crystal & space group & system & theory & result \\
\hline
Na3LiH4 & Pm-3m & - & DFT-PBEsol & aggregate shear-wave velocity VS 4.172 km/s; Debye temperature ΘD from the average sound velocity 588.0 K \\
ScInS2 & R-3m & -0.5% biaxial strain in the (0001) plane & DFT-r2SCAN & average volume per atom 23 Å³ per atom \\